Computed values

1. CaMg12O18V5 (space group Cm): r2SCAN+U calculated density 4.13 g/cm³, decomposition energy (negative if stable) 31 meV per atom
2. BCo2PSe6 (space group R3): r2SCAN+rVV10 calculated density 5.57 g/cm³, decomposition energy (negative if stable) -13 meV per atom, cohesion energy 3.93 eV atom⁻¹
3. ordered In0.25Ga0.75N (space group Pmn2_1): r2SCAN calculated density 6.41 g/cm³, decomposition energy (negative if stable) 19 meV per atom, cohesion energy 4.26 eV atom⁻¹
4. C4HfZr4 (space group C2), spin-paired calculation: r2SCAN calculated density 7.55 g/cm³, cohesion energy 7.59 eV atom⁻¹, total density of states (TDOS) at EF 0.259 per eV per atom
5. MgMoO (space group P2_1/m): r2SCAN calculated density 6.57 g/cm³, decomposition energy (negative if stable) 71 meV per atom, cohesion energy 5.30 eV atom⁻¹, total density of states (TDOS) at EF 0.20 per eV per atom
6. AlInN4Sn3 (space group P1): r2SCAN calculated density 6.44 g/cm³, decomposition energy (negative if stable) 111 meV per atom, cohesion energy 4.16 eV atom⁻¹, total density of states (TDOS) at EF 0.10 per eV per atom
7. Ba2NiRuTe6 (space group P21212): r2SCAN calculated density 6.30 g/cm³, decomposition energy (negative if stable) 69 meV per atom, cohesion energy 3.83 eV atom⁻¹, total density of states (TDOS) at EF 0.22 per eV per atom
8. CoAlO3 (space group R3c), no spin: r2SCAN+U calculated density 5.23 g/cm³
9. Ba2IrNiO6 (space group R-3m): r2SCAN calculated density 7.62 g/cm³, decomposition energy (negative if stable) 15 meV per atom, cohesion energy 5.20 eV atom⁻¹
10. CoPt2Sc (space group I4/mmm): r2SCAN calculated density 13.50 g/cm³, decomposition energy (negative if stable) 115 meV per atom, cohesion energy 5.83 eV atom⁻¹, total density of states (TDOS) at EF 0.46 per eV per atom
11. In2Se5Si (space group P2_1/c): r2SCAN+rVV10 calculated density 4.72 g/cm³, cohesion energy 3.51 eV atom⁻¹
12. Ni3Bi2S2 (space group Pmmn): r2SCAN+rVV10 calculated density 8.73 g/cm³, cohesion energy 4.03 eV atom⁻¹, total density of states (TDOS) at EF 0.285 per eV per atom [measured: Ni3Bi2S2 (parkerite, Pmc21): density = 8.4 g/cm³]
13. CCaTi (space group P4/nmm): r2SCAN calculated density 2.64 g/cm³, decomposition energy (negative if stable) 34 meV per atom, cohesion energy 5.41 eV atom⁻¹, total density of states (TDOS) at EF 0.31 per eV per atom
14. CuIrO2 (space group R-3m): r2SCAN calculated density 9.78 g/cm³, decomposition energy (negative if stable) 179 meV per atom, cohesion energy 4.74 eV atom⁻¹
15. Ca4O2Si (space group Amm2): r2SCAN calculated density 2.77 g/cm³, decomposition energy (negative if stable) 38 meV per atom, cohesion energy 4.72 eV atom⁻¹, total density of states (TDOS) at EF 0.09 per eV per atom
16. In2SbSe5 (space group P3m1): r2SCAN+rVV10 calculated density 5.86 g/cm³, decomposition energy (negative if stable) 26 meV per atom, cohesion energy 3.19 eV atom⁻¹
17. As2CaLa2Te (space group P3m1): r2SCAN+rVV10 calculated density 5.43 g/cm³, decomposition energy (negative if stable) 48 meV per atom, cohesion energy 5.03 eV atom⁻¹
18. P5Ti2V3 (space group Pmma): r2SCAN+rVV10 calculated density 4.57 g/cm³, decomposition energy (negative if stable) 28 meV per atom, cohesion energy 5.30 eV atom⁻¹, total density of states (TDOS) at EF 0.51 per eV per atom
19. O5Ru2Zr (space group Pmn2_1): r2SCAN calculated density 6.65 g/cm³, decomposition energy (negative if stable) 145 meV per atom, cohesion energy 5.99 eV atom⁻¹, total density of states (TDOS) at EF 0.22 per eV per atom
20. BaCu3PSe5 (space group P1): r2SCAN calculated density 5.22 g/cm³, decomposition energy (negative if stable) 60 meV per atom, cohesion energy 3.62 eV atom⁻¹, total density of states (TDOS) at EF 0.25 per eV per atom
21. CrGdO4 zircon: r2SCAN+U calculated density 5.56 g/cm³, decomposition energy (negative if stable) -6 meV per atom
22. CoMnO5Y (space group P-1): r2SCAN+U calculated density 5.05 g/cm³
23. BaO4SrZr (space group C2/m): r2SCAN calculated density 5.55 g/cm³, decomposition energy (negative if stable) 37 meV per atom, cohesion energy 6.37 eV atom⁻¹
24. CoMnNaRbSe3 (space group P2_1/m): r2SCAN calculated density 3.81 g/cm³, decomposition energy (negative if stable) 47 meV per atom, cohesion energy 3.43 eV atom⁻¹